Computed values

Calculations on SrBa2Si (space group Pnma) with a learned potential yield an energy of the lowest competing structure found in a search relative to this crystal (both relaxed with a machine-learning potential, not DFT) of -13 meV/atom. With r²SCAN, we obtain for RuThSi2 (space group Cmcm) a formation energy from the elements of -0.8 eV per atom. With PBEsol, we obtain for Pt3C2O2 (space group P-31m) a volumetric mass density of 9.42 g/cm3 and a DOS at E_F of 0.28 per eV per atom. With DD-r2SCANH with spin-orbit coupling, we obtain for Rb2CdCr2O8·2H2O (space group P-1) a theoretical energy gap of 5.9 eV. Calculations on NaSrSbF6 (space group P3) with r²SCAN yield a formation energy from the elements of -3.2 eV per atom. Calculations on lutetium tritelluride (space group P4/nmm) with r2SCAN+rVV10 yield a width of the photon-energy interval showing hyperbolic behaviour of 2.01 eV, a chroma in the L*a*b* color space of 31, a lightness in CIE L*a*b* colour space of 76, a color coordinate a* of 10, a CIE 1976 colour parameter b* of 29 and a minimum principal-axis plasma energy ħω_p,min of 0.33 eV. Calculations on PtMgLi2 (space group F-43m) with phonons alone in r2SCAN, at 300 K yield an electronic mean free path ℓ at room temperature calculated with r²SCAN of 12.2 nm. With isotropic Eliashberg theory in r2SCAN, we obtain for Al2WNb5Zr4 (space group Amm2) a T_c obtained from the isotropic Eliashberg equations with the r²SCAN functional of 18.8 K. Calculations on AlB (space group P63/mmc) with r²SCAN yield a total solar absorptance of a smooth, flat surface of 19 %, a plasmonic FOM (−Re ε/Im ε) at 633 nm of 1.16, a reflectivity at 633 nm of 80 % and a luminous transmittance in daylight (10 nm film) of 18 %. Calculations on ZrBaTe3 (space group Pnma) with r²SCAN yield a net magnetic moment μ of 0.0 μ_B/atom. Calculations on cubic sodium thioantimonate with HSE06 yield a theoretical energy gap of 3.2 eV. With anisotropic Eliashberg theory in PBEsol, we obtain for GaRhLi2 (space group F-43m) an anisotropic Eliashberg T_c of 0.0 K. With r2SCAN's bands fitted to HSE06's (with spin-orbit coupling), we obtain for lead telluride (space group P63/mmc) (temperature: 600, bands: hse06, doping: 20) an E_g used (HSE06+SOC, < 0 for band overlap) of 0.15 eV. With r2SCAN+D4, we obtain for ScGe2F7 (space group Immm) a net magnetic moment μ of 0.0 μ_B/atom. With r2SCAN+D4, we obtain for CuAgI2 (space group P-4m2) an average electron effective mass of 0.21 mₑ. With r2SCAN+rVV10, we obtain for FeTlS2 (space group P42/mmc) an electron effective mass for density of states calculations of 1.67 mₑ, an electron effective mass in the lightest direction of 1.10 mₑ, a maximum directional electron effective mass of 2.18 mₑ, an energy of the next band above the CBM at the same k-point, relative to the CBM of 0.01 eV, a hole density-of-states effective mass of 3.33 mₑ and a lowest hole effective mass in any crystal direction of 0.91 mₑ. With PBEsol, fully quasi-harmonic, we obtain for niobium tin carbide MAX phase a full-QHA α_V/3 at room temperature (PBEsol) of 7.2 ppm/K. In the lab, it shows a linear thermal expansion coefficient of 7.8 10⁻⁶/K (211 MAX phase, polycrystal, dilatometry). Calculations on Al2RhOs (space group Fm-3m) with phonons alone in PBEsol, at 300 K yield an electron λ_mfp(300 K) of 39.5 nm. With optB86b-vdW, we obtain for AlInBi2Se6 (space group Pm) a net magnetic moment μ of 0.0 μ_B/atom. Calculations on Pt3SrB2 (space group P6/mmm) with r²SCAN yield an energy width ΔE of the transparent range above the lowest plasmon resonance of 0.00 eV, a width of the photon-energy interval showing hyperbolic behaviour of 0.00 eV, a chroma in the L*a*b* color space of 2, a lightness in CIE L*a*b* colour space of 81, a color coordinate a* of 0.00 and a CIE 1976 colour parameter b* of 2. With r²SCAN, we obtain for ZrNbSi (space group I4/mmm) a volumetric mass density of 6.48 g/cm3, a cohesive energy of the solid of 6.39 eV per atom and a DOS at E_F of 0.446 per eV per atom. With PBEsol, we obtain for Ni3CdBiS2 (space group R-3m) a formation energy from the elements of -0.4 eV per atom. Calculations on Zn4MgCaAs4 (space group P-3m1) with r2SCAN, averaged at 300 K yield an average hole effective mass of 0.58 mₑ. With r²SCAN, we obtain for Ba2ZrSi2O8 (space group P-3) a formation energy from the elements of -3.3 eV per atom. Calculations on AlGaO3 (space group R32) with r²SCAN yield an average electron effective mass of 0.35 mₑ. Calculations on ZnMgP2 (space group P4/mmm) (wavelength: 532, thickness: 10) with PBEsol yield a minimum principal-axis plasma energy ħω_p,min of 6.42 eV, a reflectivity at 532 nm of 44 %, a plasmonic FOM (−Re ε/Im ε) at 532 nm of 0.24, a lightness in CIE L*a*b* colour space of 77, a color coordinate a* of 12 and a CIE 1976 colour parameter b* of 11. Calculations on AlPtZrLi (space group F-43m) with r²SCAN yield a formation energy from the elements of -1.0 eV per atom. Calculations on huanzalaite (magnesium tungstate) with r2SCAN+U yield a formation energy from the elements of -2.6 eV per atom. As measured, MgWO4 (P2/c) has a formation enthalpy of -1518.3 kJ/mol (298 K, drop solution calorimetry). Calculations on RbGaTe2 (space group I4/mcm) with the Wannier-Mott model (on r2SCAN's masses and permittivity) yield a Wannier-Mott exciton radius of 13.9 Å and an exciton binding energy in the hydrogenic Wannier model of 0.082 eV. With PBEsol, at 300 K with vibrations, we obtain for ZnCdAg6 (space group Fm-3m) a PBEsol volume at room temperature including vibrational effects of 16.97 Å³/atom. Calculations on sodium tungstate (space group Fd-3m) (temperature: 300) with Boltzmann equation in PET-MAD, on a structure that the potential relaxed and DFT didn't yield a coherence (tunnelling) conductivity normalised to total κ_L at room temperature (BTE, MLIP force constants) of 13 %, a relative weight of the four-phonon channel in the scattering of phonons that carry heat, from MLIP-based Boltzmann transport at room temperature of 12 % and a Λ at κ_cum/κ_L = 0.5 (MLP-based phonon BTE, 300 K) of 12.6 nm. Calculations on InOI (space group Pmmn) with r²SCAN yield a formation energy from the elements of -1.3 eV per atom.